Computed values

Crystal & Case & Theory & Remark & log10 k at 100 °C (high-pressure limit, k in cm³ molecule⁻¹ s⁻¹) & log10 k at 200 °C (high-pressure limit, k in cm³ molecule⁻¹ s⁻¹) & log10 k at 300 °C (high-pressure limit, k in cm³ molecule⁻¹ s⁻¹) & log10 k at 400 °C (high-pressure limit, k in cm³ molecule⁻¹ s⁻¹) \\
\hline
gas-phase reaction Hf(MeCp)2(CH3)2 + SiH3NHSiH3 → Hf(N(SiH3)2)(MeCp)2(CH3) + CH4 & second reactant: a molecular model of an imide bridge; surface modeled: silicon nitride & transition-state theory with Eckart tunneling on PBE0-D3(BJ)//ωB97X-D3(BJ) & not checked against measurements & -24.6 & -23.1 & -22.1 & -21.4 \\